Crystal	Space group	Theory	ΔHf [eV per atom]
tetragonal As2Zr	#129	r2SCAN	-0.93
orthorhombic BMg2Rh2	#65	r2SCAN	-0.55